gas-phase ligand exchange between Pt(CH2CHCH2)2 and Si2H6 to form PtH(CH2CHCH2) and CH2CHCH2SiH2SiH3 | ωB97X-D3(BJ) | Pt-C distance (reacting bond in the first reactant) 2.11 Å | Pt-C Mayer bond order (reacting bond in the first reactant) 1.77 | Hirshfeld charge on the Pt in the first reactant 0.27 e | Si-H distance (reacting bond in the second reactant) 1.49 Å | Si-H Mayer bond order (reacting bond in the second reactant) 0.95 | Hirshfeld charge on the Si at the reaction site in the second reactant 0.2 e
hydroxylated α-Al2O3(0001), with 15.3 bridging OH per nm², band of the wag of CH2 bonded to C and Zn (mixed with the rock of CH3 bonded to C; one mode per cell) at the reacting site after the step O-SiMe3* + ZnEt2 → O-ZnEt* + SiMe3Et (earlier: SiMe3(NMe2) binds at O-H and loses NMe2 as HNMe2), 1.4 nm² cell | r²SCAN+rVV10 (remark: such values missed their lab check in r2SCAN+rVV10; the product may have lower forms) | harmonic wavenumber 1193 cm-1 | harmonic wavenumber with D in place of H 995 cm-1
the gas-phase dissociation TiF4(C2H4) → TiF4 + C2H4 | CCSD(T)//ωB97X-D3(BJ) (remark: not checked against measurements; some of this molecule's thresholds have a large triples correction) | bond dissociation energy at 0 K 0.16 eV
reaction Al(CH3)2* + CuCl* → Al(CH3)2Cl* + Cu* on Al/Cu-terminated θ-CuAl2(101) | RPBE//rev-vdW-DF2 (remark: this method puts whole depositions too far uphill) | reaction energy (each species adsorbed separately) -0.25 eV
CoAl (Pm-3m, cubic), shear plane (001), shear direction [100], remaining stresses zero | RPBE (remark: the same calculation in r2SCAN missed its lab check) | ideal shear strength (first peak of the true stress) 24.4 GPa
monolayer of GeS isostructural with SnS, at -4% biaxial strain, in a form that is relaxed from a start with the two planes slid opposite ways, and the metals close together between the chalcogens, on the polar form's lattice | r²SCAN+rVV10 (remark: not checked against measurements; the gap closes away from the polar form, so it's sensitive to the k-mesh) | energy relative to the polar form 80.26 meV per 4-atom cell
In2O3 (Ia-3, cubic), bixbyite-type, [110] tensile loading, all other stress components relaxed | RPBE (remark: the same calculation in r2SCAN missed its lab check; earlier instabilities weren't tested) | ideal tensile strength (first peak of the true stress) 11.7 GPa
monoclinic HfO2(001) on amorphous SiO2, Hf atom (bonded to 6 O at 2.04 to 2.31 Å; 2.0 Å from the defect's centre; 3.9 Å into the monoclinic HfO2 from the interface) at an O vacancy (charge -2; 2.5 Å into the monoclinic HfO2 from the interface) in a stack | r²SCAN ΔSCF on HSE06 geometries (remark: atoms' shifts narrowly missed their lab check; one small model of the interface; the frozen core made Hf's shifts 21% too large in test molecules) | core-level Hf 4f binding-energy shift (relative to the same atom without the defect) -2.25 eV
zinc blende GaAs (F-43m, cubic), Cr(Ga), charge 0, spin 3/2, about C3v symmetry, nucleus: Ga with 4 As at 2.45 to 2.47 Å, 3.99 Å from the atom with the most spin, mean of 6 alike | hybrid DFT (HSE06) | net spin on the atom (in its Voronoi cell) -0.001 electrons | net s spin on the atom (in its PAW sphere) 0.004 electrons | net d spin on the atom (in its PAW sphere) -0.004 electrons
interstitial F diffusion along the Σ3 (112)[1-10] symmetric tilt boundary of CsCl-type IrAl | DFT (PBEsol) (remark: not checked against measurements) | migration barrier (along [1-10]) 1.56 eV | migration barrier (along [11-1]) 1.93 eV | migration barrier in the easiest direction minus the bulk's 1.17 eV | migration barrier in the easiest direction minus the bulk's, plus the segregation energy -0.87 eV
the reaction MoCl5* → MoCl4* + Cl* on Si-terminated Mo3Si(110) precovered with 14.8 H per nm², 1.35 nm² cell | optB88-vdW//rev-vdW-DF2 (remark: the same calculation in rev-vdW-DF2 missed its lab check on clean surfaces' barriers; the layer rearranges into a higher form than its reference, and a lower one may exist; a lower path, on which other bonds change too, may exist) | activation barrier from the adsorbed reactant 0.38 eV | energy of the transition state less that on the clean surface, both relative to the gas 0.84 eV
wurtzite ZnO, N(O), charge-neutral paramagnetic centers with 1 unpaired electron, N_def = 1×10^20 cm^-3 | HSE06 (partly with r²SCAN force constants) + T-matrix and Boltzmann transport (remark: the same calculation in r2SCAN missed its lab check; leaves out scattering by the defect's spin or reorientation; the change in the bonds probably reaches beyond the atoms calculated) | mean phonon-defect scattering rate from the mass change alone (1.5 THz) 0.00064 ns⁻¹ | mean phonon-defect scattering rate from the mass change alone (2 THz) 0.0019 ns⁻¹ | mean phonon-defect scattering rate from the mass change alone (3 THz) 0.014 ns⁻¹ | mean phonon-defect scattering rate from the mass change alone (4 THz) 0.015 ns⁻¹
monoclinic ZrO2, Ge(Zr)-Sr(Zr) associate, charge -1, spin 1/2, about C1 symmetry, nucleus: Zr with 7 O at 2.07 to 2.21 Å, 2.16 Å from the atom with the most spin | DD-PBE0 on HSE06 geometries (remark: this charge is never the stable one; the sign means little, as η is near 1) | quadrupole coupling eQVzz/h of ⁹¹Zr -23.8 MHz
Sc replacing Al at the coincidence-site interface joining the (111) face of Al3Sc to the N-terminated (000-1) face of wurtzite AlN, one antisite atom per 1.16 nm², 4:13 coincidence of surface cells, 13.9° rotation, AlN strained by 3.2% and 3.2% | DFT (r2SCAN) (remark: not checked against measurements; an idealized interface, with no sites tried inside the AlN; the conductor would break within itself first; the fracture surfaces are metastable; includes a transfer of charge that parted faces wouldn't have) | free-surface segregation energy from a substitutional site in bulk Al3Sc (negative if bound) (antisite atom on the AlN fracture surface) -5.80 eV
a-InGaZnO (In:Ga:Zn = 1:4:1), O atom (bonded to 3 Ga at 1.87 to 2.02 Å), defect-free quenched configuration #5 | DFT (r2SCAN) (remark: such values missed their lab check; a learned potential made the glass) | quadrupole coupling C_Q of ¹⁷O 5.06 MHz | field-gradient asymmetry η 0.57
dangling bond on a germanium atom with two Ge and one O nearest neighbors, in the vicinity of the GeO2/Ge(001) interface, 0.9 Å into the Ge from interface 1, total charge 0, reaction: Ge• + NH3 → Ge-NH2 + H | r²SCAN + transition-state theory with a kT/h prefactor (remark: one path at one site in one model; the bonds that change differ from those named; the released atom ends up bonded, not free; not checked against measurements) | log10 of the zero-point-corrected forward rate per second (at 125 °C) -4.8 | log10 of the zero-point-corrected forward rate per second (at 400 °C) 2.7
GaN (wurtzite), Ca content 16.7% and Zr content 16.7% of cation sites, uniform switching path through layered-hexagonal, (0001) film, ε_biax = 0%, one quasirandom Ga32Ca8Zr8N48 cell | r²SCAN+rVV10 | mean travel of the anions relative to the cations 1.198 Å | effective charge of an anion over its travel -3.04 e
cation-deficient rocksalt ZnO with 4.17% La and 2.08% compensating vacancies on the cation sublattice, σ = 0, single SQS configuration, Zn45La2O48 | HSE06 on r²SCAN+rVV10 geometries (remark: this method missed its lab check) | theoretical band gap (counting any defect levels) 2.9 eV
the aqueous cleavage of the B-O bond of B(OH)2-OSi(OH)3 (a cluster model of borosilicate glass) by OH⁻, 2 further explicit waters, etchant at 1 mol/L, associative path | ωB97M-V/SMD//B3LYP-D4 (remark: this method missed its lab check) | gas-phase electronic part of the Gibbs energy barrier at 25 °C 66.6 kJ/mol | continuum solvation part of the Gibbs energy barrier at 25 °C -17.2 kJ/mol | zero-point part of the Gibbs energy barrier at 25 °C -1.6 kJ/mol | thermal enthalpy part of the Gibbs energy barrier at 25 °C -1.0 kJ/mol | entropic (-TΔS) part of the Gibbs energy barrier at 25 °C 2.0 kJ/mol
amorphous InGaZnO4, Ga atom (bonded to 4 O; 3.70 Å from the defect) at an O vacancy holding one H (charge -1; as H on metal; the missing O was bonded to 1 Ga and 3 Zn; nearest metals Zn at 1.6 Å, Zn at 1.8 Å, Ga at 1.9 Å, Zn at 2.0 Å and In at 3.4 Å) | HSE06 on r²SCAN geometries (remark: such values missed their lab check; a learned potential made the glass; metals trap two of the electrons, and in HSE06 such forms are almost never as stable as charge +1) | quadrupole coupling C_Q of ⁷¹Ga 9.8 MHz
4H-SiC (P6_3mc, hexagonal), Ca(Si), 4H polytype, quasi-cubic silicon site, +1 charge state, spin-3/2, approximately Cs symmetry | PBEsol on HSE06 geometries (remark: a state with opposed spins is lower; the ground state is unsure) | net spin on all the C atoms 2.59 electrons | net spin on all the Ca atoms 0.21 electrons | net spin on all the Si atoms 0.20 electrons
a-InGaZnO (In:Ga:Zn = 1:1:2), O atom (bonded to 2 In and 2 Zn; 2.60 Å from the defect) at interstitial H (charge -1; as a hydroxyl; nearest metals Zn at 2.4 Å, Zn at 2.4 Å, Zn at 2.5 Å, Zn at 2.8 Å and In at 2.9 Å) | DFT (r2SCAN) (remark: not checked against measurements; a learned potential made the glass; it may ionize in a larger cell; metals trap two of the electrons, and in HSE06 such forms are almost never as stable as charge +1; includes a lasting rearrangement of the glass; without the cell's charged background, about 0.2 eV higher per unit of positive charge; with the core hole its sign may differ) | initial-state O 1s binding-energy shift (relative to its element's mean in the defect-free film) 0.18 eV | initial-state O 1s binding-energy shift (relative to the same atom without the defect) 0.00 eV
Al(CH3)3 adsorbed on Al-terminated Ni2Al3(10-11) | rev-vdW-DF2 (remark: this method missed its lab check on binding energies; some starts fell apart, so it may be short-lived) | harmonic free energy of adsorption at 10 Pa (200 °C) 0.18 eV | harmonic free energy of adsorption at 10 Pa (300 °C) 0.44 eV | harmonic free energy of adsorption at 10 Pa (400 °C) 0.71 eV
α-quartz SiO2(0001) with 9.7 geminal silanols per nm², then OH replaced by Cl at 9.7 per nm², recoil ejection of SiCl3 from the surface, surface-normal impulse toward the vacuum on all of SiCl3, linked to the slab by 1 Si–O bond, its Si located 1.94 Å below the uppermost atom, 1.44 nm² cell at 0 K | r²SCAN+rVV10 on r²SCAN geometries (remark: not checked against measurements) | frozen-atom removal energy (to take neutral SiCl3 far away with every atom frozen) 5.96 eV